Simulation summary

As1 In3 P2 (space group P-3m1, No. 164), point defect Cd_In (next to 3 As and 3 P), 16.7% Cd doping | DFT (r2SCAN) | density of states within about 0.4 eV of the Fermi energy 0.458 states/eV per atom
Ca1 Ge1 H1 Ni1 (space group P4/nmm, No. 129) | PET-OMat-S (machine-learned potential) | E_form -0.52 eV per atom
ordered Ca3Si0.5Ge0.5N (space group Fm-3m, No. 225) | DFT (r2SCAN) | theoretical density 2.794 g/cm³ | average nearest-neighbor distance ⟨dNN⟩ 2.592 Å | a-axis lattice constant 9.575 Å | mean separation ⟨d⟩ between germanium and its 12 closest neighbors 3.385 Å | mean separation ⟨d⟩ between silicon and its 12 closest neighbors 3.385 Å
As2 Ba2 Cd1 (space group Cmc2_1, No. 36), (100) slab, t_film = 4.6 Å | HSE06@PBE | calculated E_gap 1.55 eV
O4 Pb1 Sn3 (space group Amm2, No. 38), 2D slab, 2 layers thick | optB86b-vdW | calculated smallest valence-to-conduction band gap at the same k-point 1.698 eV
Fe2 N1 Ni1 O1 (space group I4mm, No. 107), (110) slab, t_film = 5.9 Å | DFT-PBE | surface energy γ 0.84 J/m²
Ag3 K2 Na3 Se4 (space group Cm, No. 8) | SevenNet-0 (machine-learned potential) | E_form -0.77 eV per atom
hexagonal Li3P, point defect Se_P, 1 out of 6 | MACE-MPA-0 (machine-learned potential) | substitution energy E_sub -1.14 eV